Simulation summary

According to PBEsol, wurtzite magnesium monoxide ((112̄0)-plane biaxial strain: -1.5%) has a lowest optical phonon at the zone centre (negative if imaginary) of 194.4 cm⁻¹.